Compound & Case & Functional & Remark & Result \\
\hline
H-terminated 4H-SiC(000$\bar{1}$) (one H per surface C atom) & etch step (*Si)3CH + CF3(g) → (*Si)3C• + CHF3(g) (CF3• taking H), 0.98 nm² supercell & r²SCAN+rVV10 & on the hexagonally stacked one of this polytype's two terraces; charges from the smooth valence density & net atomic charge of the reacting H in the TS from Bader analysis 0.15 e \\
hydroxylated alpha-Al$_{2}$O$_{3}$ (0001) surface with 15.3 bridging OH groups per square nanometre & reaction O-H* + (O)2Al(OiPr)* → (O)3Al* + iPrOH (later ligand exchange; following O-H* + AlMe2(OiPr) → O-AlMe(OiPr)* + CH4 and then O-H* + O-AlMe(OiPr)* → (O)2Al(OiPr)* + CH4; the grafted Al is bonded to two O and one OH of the surface), surface cell area 1.37 nm² & r²SCAN+rVV10 & - & QTAIM (Bader) charge of the reacting H atom at the transition state 0.61 e; QTAIM (Bader) charge of the reacting Al atom at the transition state 2.57 e \\